Computed values

* TiNb2CN2 in I4/mmm, (110)-oriented surface, 4.3 Å film: EV93 electron work function 2.56 eV
* AuCu5Ga2 in I4/mmm, neutral Au antisite on the Ga site (Au_Ga), 32-atom cell, from the pure elements: GGA-PBEsol (remark: doubtful) formation energy E_f 0.30 eV
* TaPd2 in I4/mmm, (001) surface, 4.2 Å film: optB88-vdW surface energy σ 2.20 J/m²
* TiIr, film, in (010) orientation,, about 8 Å thick ({110} on the underlying tetragonal axes), with Pt for the outermost Ir: GGA-PBEsol electron work function 4.37 eV